r2SCAN with HSE06 band edges run on rutile stannic oxide in P4₂/mnm, Co in an interstitial position, under the most favourable growth conditions for the dopant, Δμ_Co = 0 eV relative to the elemental phase (remark: a lower state may be missing; an unsure finite-size correction; not checked against measurements) finished: E_form at the VBM (q = +3) = -4.81 eV, defect formation energy E^f for a mid-gap Fermi level = -0.53 eV
r2SCAN+rVV10//rev-vdW-DF2 run on elementary step *NO → *N + *O on Ni(111) (remark: not checked against measurements) finished: ΔEr (each adsorbed species calculated separately) = -1.31 eV
rev-vdW-DF2 run on the reaction SiC* → C* + Si* on Al-terminated γ-TiAl(110) (remark: not checked against measurements) finished: ΔEr (each adsorbed species calculated separately) = 0.55 eV
r2SCAN+rVV10 run on HfSiO₄ glass, reaction Hf-O + H2 → Hf-H + H-O of one molecule with one Hf-O bond, at one 2.24 Å bond picked as typical, with the attacked Hf bonded to 6 O, and the leaving O to 1 Si and 2 Hf at angles of 104° and 127° to the bond, with the molecule beside it, before it reacts (remark: a learned potential made the glass) finished: net Bader charge of the hafnium atom under attack = 2.66 e, atoms-in-molecules (AIM) net charge of the leaving oxygen = -1.51 e, Bader charge on the attacking H atom of the molecule = -0.02 e, atoms-in-molecules (AIM) net charge of the transferred hydrogen = 0.02 e